Computed values

Compound	Symmetry	Case	Method	Result
full-Heusler GeMnNi2	-	-	PBEsol	density of states N(E) averaged over approximately EF ± 0.2 eV 0.660 states/eV per atom; Fermi-surface average of vF 4.048 10⁵ m/s; spin polarization around the Fermi energy -25.38 %; maximum spin magnetic moment on a single atom 3.247 μB
B2FeNi	Amm2	uniaxial strain ε = -0.75% along [100]	PBE	length of lattice vector a 2.973 Å; lattice constant b 2.923 Å; unit-cell edge length c 7.361 Å; crystallographic density Dx 7.069 g/cm^3; mean distance to the closest neighbouring atom 1.961 Å; shortest Fe–X distance (X in the first shell) 2.119 Å